DFT results

Q: What does HSE06 on r²SCAN geometries give for a Zn atom (bonded to 4 O; 3.68 Å from the defect) at an O vacancy (charge 0; the missing O was bonded to 1 In, 1 Ga and 1 Zn; nearest metals Ga at 1.6 Å, In at 2.4 Å, Zn at 2.5 Å, Zn at 2.8 Å and In at 3.0 Å) in amorphous InGaZnO4 (cooled at 270 K/ps) (remark: such values missed their lab check; a learned potential made the glass; it may ionize in a larger cell)?
A: The QCC C_Q for Zn-67 is 19.3 MHz.

Q: What does PBEsol (partly with r²SCAN force constants) + T-matrix and Boltzmann transport give for chromium substituting for gallium (Cr_Ga) in gallium(III) nitride (GaN) (1 × 10^20 defects per cm^3, each with charge +1 and 2 unpaired electrons, no scattering by free carriers, mean over crystal directions) (remark: the same calculation in r2SCAN missed its lab check on dopants that give free carriers; leaves out scattering by the defect's spin or reorientation; the change in the bonds probably reaches beyond the atoms calculated; from a small supercell, whose images affect the defect strongly)?
A: The lattice thermal conductivity κ_L at 300 K in the mass-only approximation for defect scattering is 200 W m⁻¹ K⁻¹.

Q: What does r2SCAN give for germanium substituting for gallium (Ge_Ga) in gallium(III) arsenide (GaAs) (net charge +1 e)?
A: The Ge self-force constant (same in all directions) is 11.4 eV/Å².

Task: estimate the r²SCAN on r²SCAN+rVV10 geometries result for a Si atom (bonded to H, and to 3 Ru of the surface) of intact adsorbed SiH2 on uncovered (0001) face of ruthenium (θ = 0.99 nm⁻²) (remark: partly dissociated, with a bond stretched by over 18%; at best metastable, as a reacted form is lower).
Answer: Bader effective charge of silicon in the ground state 1.34 e, Q_Bader of Si (final state, incl. core-hole charge) 0.30 e and Bader electrons gained by the adsorbate upon core-hole creation (overestimates the charge transfer) 1.70

Q: What does HSE06 on r²SCAN geometries give for an O atom (bonded to 2 In and 2 Ga; 3.06 Å from the defect) at an O vacancy (charge 0; the missing O was bonded to 2 In and 1 Ga; nearest metals Ga at 1.6 Å, In at 2.2 Å, In at 2.6 Å, Ga at 3.0 Å and In at 3.6 Å) in a-InGaO (In:Ga = 3:1) (remark: such values missed their lab check; a learned potential made the glass)?
A: The ¹⁷O C_Q is -2.67 MHz.

Q: What does r²SCAN+rVV10 give for a Cl atom (in Cl2MoO; bonded to Mo) of the adsorbed product of the step O-MoOCl3* + H → O-MoOCl2* + HCl (earlier: MoOCl4 binds at O-H and loses Cl as HCl) on (101) surface of α-cristobalite SiO2 with a single-silanol density of 4.9 nm⁻² (θ = 0.61 nm⁻²) (remark: the product may have lower forms)?
A: The bond distance R(Cl–Mo) is 2.29 Å and the vertical position with respect to the top non-H surface atom prior to adsorption is 2.6 Å.

Task: estimate the ωB97X-D3(BJ) result for gaseous RuO2(OH)2 (name: dihydroxodioxoruthenium).
Answer: shortest Ru–O bond length (central atom to ligand) 1.647 Å, max. central atom-ligand distance d(Ru-O) 1.874 Å, θ_min(O–Ru–O) 83 ° and largest O–Ru–O bond angle 125 °

Q: What does DD-r²SCAN give for nickel substituting for hafnium (Ni_Hf) in m-hafnium dioxide (total magnetic moment 1 μB for q = -1 and 2 μB for q = -2) (remark: the spin is unsure)?
A: The configuration coordinate displacement ΔQ for the -1/-2 transition is 2.23 amu^½ Å and the largest single-atom relaxation between charge states -1 and -2 is 0.22 Å.

Task: estimate the r²SCAN+rVV10 result for a gain peak (mostly the Si-H stretch of SiH bonded to three Si; the higher in wavenumber of 2 such) in the infrared difference spectrum (after less before, reacting groups only, field normal to the surface, 20 cm-1 line width) of the step Si-H* + Hf(NEtMe)4 → Si-Hf(NEtMe)3* + HNEtMe on H-terminated Si(111) (one H per surface Si atom) (A_cell = 1.2 nm²) (remark: not checked against measurements; this method's intensities are noisy on Si and Ge, and weak ones by twofold or more; the product may have lower forms).
Answer: gain in integrated IR intensity per cell, taken as that of one line of matching height 19 km/mol

Task: estimate the HSE06 result for a silicon vacancy defect (v_Si) in 3C-silicon carbide in F-43m (3C polytype, charge -1, spin 3/2, about Td symmetry, nucleus: Si with 4 C at 1.89 Å, 3.46 Å from the atom with the most spin, mean of 12 alike) (remark: the isotropic part lacks core polarization).
Answer: ²⁹Si isotropic hyperfine coupling constant 0.41 MHz and anisotropic part b of the silicon-29 hyperfine interaction (where A∥ = a + 2b) -0.15 MHz

Task: estimate the r2SCAN result for an In atom (bonded to 5 O; 3.39 Å from the defect) at interstitial H (charge +1; as a hydroxyl; nearest metals In at 2.5 Å, In at 2.7 Å, Ga at 2.7 Å, In at 2.8 Å and In at 2.9 Å) in In-Ga-Zn oxide (amorphous, 10:1:1 metal atomic ratio) (remark: such values missed their lab check, which had only other elements; a learned potential made the glass; includes a lasting rearrangement of the glass).
Answer: ¹¹⁵In NQCC (C_Q) 188 MHz and quadrupolar asymmetry parameter η_Q 0.47

Q: What does ωB97M-V//ωB97X-D3(BJ) give for the ionizing collision of an electron with a free SiH2(NH2) molecule producing SiH(NH2) + H⁺ + 2e (remark: not checked against measurements)?
A: The thermochemical threshold E_th(0 K) is 15.50 eV.